α-aluminium oxide [R-3c, No. 167], vacancy–vacancy defect pair (V<sub>O</sub>–V<sub>O</sub>), charge -1, spin 1/2, about Ci symmetry, nucleus: Al with 6 O at 1.84 to 1.98 Å, 5.52 Å from the atom with the most spin, mean of 2 alike
functional: hybrid DFT (HSE06)
quadrupole coupling constant C<sub>Q</sub>(²⁷Al): 2.60 MHz
η<sub>Q</sub>: 0.68
Voronoi atomic spin population ρ: 0.003 electrons
s contribution to the site's PAW-sphere spin magnetisation: 0.002 electrons
l = 1 component of the spin population in the atom's PAW sphere: 0.001 electrons

wurtzite aluminum nitride [P6<sub>3</sub>mc, No. 186], Al vacancy (V<sub>Al</sub>), charge -2, spin 1/2, about Cs symmetry, nucleus: Al with 4 N at 1.80 to 1.93 Å, 4.98 Å from the atom with the most spin, mean of 2 alike
functional: PBEsol on HSE06 geometries
quadrupole coupling constant C<sub>Q</sub>(²⁷Al): -9.25 MHz
Voronoi atomic spin population ρ: 0.003 electrons